First-principles data

| Crystal | Space group | System | Method | Result |
|---|---|---|---|---|
| monoclinic HfO2 | P21/c | La on Hf's site next to a vacancy of O | r²SCAN | E(d = 3.57 Å) − E(nearest pair) for q = +1 (lowest found) 0.75 eV; E(d = 3.73 Å) − E(nearest pair) for q = +1 (lowest found) 1.08 eV; E(d = 3.92 Å) − E(nearest pair) for q = +1 (lowest found) 0.88 eV; E(d = 4.28 Å) − E(nearest pair) for q = +1 (lowest found) 1.04 eV; E(d = 4.52 Å) − E(nearest pair) for q = +1 (lowest found) 0.98 eV; E(d = 4.77 Å) − E(nearest pair) for q = +1 (lowest found) 0.89 eV |
| zinc-blende GaAs | F-43m | Cu on Ga's site next to Mg on Ga's site | r²SCAN | E(d = 5.67 Å) − E(nearest pair) for q = -3 (lowest found) -0.19 eV |
| monoclinic zirconia | - | pair made of an O monovacancy and an O monovacancy | r²SCAN | E(d = 3.97 Å) − E(nearest pair) for q = +4 (lowest found) -0.36 eV; E(d = 4.03 Å) − E(nearest pair) for q = +4 (lowest found) -0.50 eV; E(d = 4.81 Å) − E(nearest pair) for q = +4 (lowest found) -0.21 eV; E(d = 5.03 Å) − E(nearest pair) for q = +4 (lowest found) 0.05 eV |
| gallium nitride (GaN) | - | pair made of As on the N site and Sn on the Ga site | r²SCAN | E(d = 3.23 Å) − E(nearest pair) for q = +1 (lowest found) -0.40 eV; E(d = 3.73 Å) − E(nearest pair) for q = +1 (lowest found) -0.24 eV; E(d = 3.74 Å) − E(nearest pair) for q = +1 (lowest found) -0.20 eV; E(d = 4.54 Å) − E(nearest pair) for q = +1 (lowest found) -0.08 eV |